[As(H2PO4)2(OH)] dissolved in water, trigonal pyramidal, singlet, ligand bound by 2 phosphoryl O, protonated at phosphoryl O ×4; ligand, in any protonation state: phosphate | B3LYP-D4/C-PCM with 12 explicit outer waters | average As–O(phosphoryl) bond length: 1.867 Å | mean arsenic–oxygen distance for coordinated OH⁻: 1.773 Å | H-bond count with outer waters (solute as donor): 3 | number of H-bonds accepted from outer-shell waters: 5